With r²SCAN+rVV10//rev-vdW-DF2, we obtain for CH3CH2OH adsorbed on Ru(0001) precovered with 9.8 CO per nm² (1.02 nm² cell) (remark: the same calculation in rev-vdW-DF2 missed its lab check on clean surfaces) an adsorption energy (negative if bound) of -1.26 eV and a change in adsorption energy from the clean surface (positive if weaker) of -0.25 eV. With r²SCAN+rVV10//rev-vdW-DF2, we obtain for MoO₂F₂ on CH₃/Mo(110) at a precoverage of 7.1 CH₃/nm² (slab area 1.12 × 10⁻¹⁴ cm² per cell) (remark: the same calculation in rev-vdW-DF2 missed its lab check on clean surfaces) an adsorption energy (negative if bound) of -3.58 eV.